| compound | case | theory | remark | core-level Co 2p3/2 binding energy (from the Fermi level, calibrated to one measured line) [eV] |
|---|---|---|---|---|
| bare (0001)-oriented cobalt surface | surface Co atom (bonded to 9 Co, and to Cl of the adsorbate; 0.1 Å above the adsorbate-free surface's top heavy atom; one of 3 alike) beside reacted SiMe3Cl (split into C2H6Si (on Co), CH3 (on Co) and Cl (on Co)), coverage = 1.19/nm2 | RPBE ΔSCF on r2SCAN+rVV10 geometries | its lab check passed, but had no case like this; its calibration, in a metal, may not carry over; other products may be lower; about the mean of a spin-split line | 778.11 |